| crystal | symmetry | case | theory | result |
|---|---|---|---|---|
| PtK2S2 | Cmc21 | under an applied pressure of 1 GPa | r2SCAN | longest K bond length in the first coordination shell 4.156 angstrom; volumetric strain -2.509 % |
| Al3Co2W | P4/mmm | - | LDA | atomic volume 12.3 Å^3/atom |
| Mg2AsCl | P4/mmm | - | rSCAN | atomic volume 20.1 Å^3/atom |
| Mo3V3Ge2 | R32 | - | MACE-MPA-0 (machine-learned potential) | atomic volume 14.4 Å^3/atom |